{"compound": "LiCu₂InTiSe₄", "space_group": "P-42m", "method": "PET-OMat-S (machine-learned potential)", "heat of formation [eV per atom]": -0.66}
{"compound": "Ti₂Ni₇", "space_group": "C2/m", "method": "r²SCAN", "heat of formation [eV per atom]": -0.31}
{"compound": "NaLi5Se6", "space_group": "R32", "method": "GGA-PBEsol", "heat of formation [eV per atom]": -0.86}
{"compound": "Ag2MgSnSTe3", "space_group": "Cc", "method": "PET-OMAD-S (machine-learned potential)", "heat of formation [eV per atom]": -0.31}
{"compound": "LaAg₂SbO₂Se₂", "space_group": "P4mm", "method": "GGA-PBEsol", "heat of formation [eV per atom]": -1.29}
{"compound": "Sc2In", "space_group": "I4/mmm", "method": "r²SCAN", "heat of formation [eV per atom]": -0.39}
{"compound": "SrPbCo₄C₄", "space_group": "I422", "method": "HSE", "heat of formation [eV per atom]": 0.73}
{"compound": "Pt₅NiGe₃", "space_group": "Amm2", "method": "GGA-PBEsol", "heat of formation [eV per atom]": -0.39}